Calculated properties

r²SCAN on HSE06 geometries gives germanium-site zinc in rutile GeO2 (space group P4_2/mnm, #136) (charge -1, spin 1/2, about D2h symmetry, nucleus: Ge with 6 O at 1.84 to 1.93 Å, 2.87 Å from the atom with the most spin, mean of 2 alike) a germanium-73 quadrupole coupling constant (QCC) of -23.0 MHz and a Voronoi spin population of the atom of -0.003 electrons.